With r2SCAN+rVV10, we obtain for neutral V_{In} in InRbTe2 (space group I4/mcm) (in the indium-rich limit) an E_form of 3.4 eV.

Calculations on Cr8InY7Te8O48 (space group P-1) with r2SCANh yield a maximum local magnetic moment of 2.43 μB, a μ0M of 0.00 T and an energy of the lowest non-ferromagnetic order relative to the ferromagnetic state of -5 meV per magnetic atom.

With r²SCAN, we obtain for Sc3NaS4 (space group R-3m) a modulus of rigidity of 44 GPa and an elastic modulus of 111 GPa.

With r2SCAN+rVV10, we obtain for Li3MgPt2 (space group Fmmm) (remark: with most of the surface rearranged) a Wulff shape elongation of 1.08, a flatness of the Wulff construction of 1.019, an area fraction of the dominant facet family in the Wulff shape of 19 %, a mean specific surface energy of the Wulff polyhedron of 1.06 J/m2, a formation energy E_f of 5 nm NPs of -0.436 eV/atom and a Wulff crystal sphericity of 0.97.